Neutral phosphorus on the arsenic site (site 3 of 3) in Ga4Al2P3As3 (No. 156) (36-atom cell) was studied in r2SCAN, where its average outward relaxation of the first-neighbor shell around the defect equals -0.064 Å and its largest displacement of a host atom equals 0.070 Å.

Neutral titanium on the iridium site in TiIrO4 (No. 65) (24-atom cell) was studied in PBEsol, where its average outward relaxation of the first-neighbor shell around the defect equals -0.014 Å and its largest displacement of a host atom equals 0.055 Å.

Within PBEsol, a neutral chromium monovacancy in rutile CrO2 (24-atom cell) is found to have an average outward relaxation of the first-neighbor shell around the defect of 0.172 Å and a largest displacement of a host atom of 0.224 Å.

Within PBE, a neutral O vacancy in cubic CsO4Cl (F-43m) (24-atom cell) is found to have an average outward relaxation of the first-neighbor shell around the defect of -0.545 Å and a largest displacement of a host atom of 0.545 Å.

Neutral gallium on the aluminum site (site 1 of 3) in Ti6GaAl5 (No. 12) (36-atom cell) was studied in PBEsol, where its average outward relaxation of the first-neighbor shell around the defect equals -0.007 Å and its largest displacement of a host atom equals 0.025 Å.

A neutral niobium monovacancy (site 1 of 4) in Nb6AsP5 (No. 5) (36-atom cell) was studied in PBE, where its average outward relaxation of the first-neighbor shell around the defect equals -0.013 Å and its largest displacement of a host atom equals 0.059 Å.

A neutral arsenic monovacancy in wurtzite AlAs (No. 186) (36-atom cell) was studied in PBE, where its average outward relaxation of the first-neighbor shell around the defect equals -0.248 Å and its largest displacement of a host atom equals 0.367 Å.

Within PBE, a neutral cadmium monovacancy in CdSnF6 (No. 148) (32-atom cell) is found to have an average outward relaxation of the first-neighbor shell around the defect of 0.165 Å and a largest displacement of a host atom of 0.233 Å.

Within PBEsol, a neutral tellurium monovacancy in Ge2STe (No. 8) (under -2% of biaxial strain in the (100) plane ({0001} on the underlying hexagonal axes), 36-atom cell) is found to have an average outward relaxation of the first-neighbor shell around the defect of -0.337 Å and a largest displacement of a host atom of 1.202 Å.

A neutral oxygen monovacancy (site 2 of 3) in Mg4MnO5 (No. 166) (40-atom cell) was studied in PBE, where its average outward relaxation of the first-neighbor shell around the defect equals -0.007 Å and its largest displacement of a host atom equals 0.059 Å.

A neutral lead monovacancy in CsPbBr3 (No. 140) (30-atom cell) was studied in LDA, where its average outward relaxation of the first-neighbor shell around the defect equals -0.118 Å and its largest displacement of a host atom equals 0.794 Å.

Within PBE, neutral arsenic on the aluminum site (next to 4 P) in In2Al2P3As (No. 38) (32-atom cell) is found to have an average outward relaxation of the first-neighbor shell around the defect of 0.135 Å and a largest displacement of a host atom of 0.165 Å.

A neutral oxygen monovacancy (site 3 of 6) in GaAlO3 (No. 1) (30-atom cell) was studied in PBE, where its average outward relaxation of the first-neighbor shell around the defect equals -0.138 Å and its largest displacement of a host atom equals 0.267 Å.

Within r2SCAN, a neutral P vacancy (site 2 of 2) in In4P2AsSb (R3m) (32-atom cell) is found to have an average outward relaxation of the first-neighbor shell around the defect of -0.320 Å and a largest displacement of a host atom of 1.208 Å.

A neutral selenium monovacancy in ZnSe (32-atom cell) was studied in PBEsol, where its average outward relaxation of the first-neighbor shell around the defect equals -0.176 Å and its largest displacement of a host atom equals 0.728 Å.

Within PBEsol, neutral germanium on the silicon site (next to 1 Ge and 3 Sn) in Si3Ge2Sn (No. 156) (24-atom cell) is found to have an average outward relaxation of the first-neighbor shell around the defect of 0.032 Å and a largest displacement of a host atom of 0.041 Å.

A neutral Sc vacancy in ScInGaN3 (Imm2) (under -2.4% of biaxial strain in the (001) plane ({001} on the underlying tetragonal axes), 30-atom cell) was studied in PBEsol, where its average outward relaxation of the first-neighbor shell around the defect equals 0.102 Å and its largest displacement of a host atom equals 0.194 Å.

Neutral palladium on the cobalt site in CoPd (No. 166) (32-atom cell) was studied in PBEsol, where its average outward relaxation of the first-neighbor shell around the defect equals 0.049 Å and its largest displacement of a host atom equals 0.051 Å.

A neutral cerium monovacancy in CeMn2Ge2 (No. 139) (25-atom cell) was studied in PBEsol (remark: doubtful: the result may have an error that comes from the set-up or the analysis), where its average outward relaxation of the first-neighbor shell around the defect equals -0.010 Å.

A neutral aluminum monovacancy in alpha-CaAlF5 (28-atom cell) was studied in PBE, where its average outward relaxation of the first-neighbor shell around the defect equals 0.084 Å and its largest displacement of a host atom equals 0.494 Å.

Within LDA, neutral chlorine on the bromine site in Na2ClBr (No. 166) (28-atom cell) is found to have an average outward relaxation of the first-neighbor shell around the defect of -0.076 Å and a largest displacement of a host atom of 0.076 Å.

Within PBE, a neutral germanium monovacancy (site 1 of 2) in Si2CGe (No. 160) (32-atom cell) is found to have an average outward relaxation of the first-neighbor shell around the defect of -0.478 Å and a largest displacement of a host atom of 0.508 Å.

A neutral Sb vacancy in In2PSb (P-4m2) (32-atom cell) was studied in PBEsol, where its average outward relaxation of the first-neighbor shell around the defect equals -0.470 Å and its largest displacement of a host atom equals 0.670 Å.

Within PBE, a neutral oxygen monovacancy in BiGaO3 (No. 161) (30-atom cell) is found to have an average outward relaxation of the first-neighbor shell around the defect of -0.055 Å and a largest displacement of a host atom of 0.609 Å.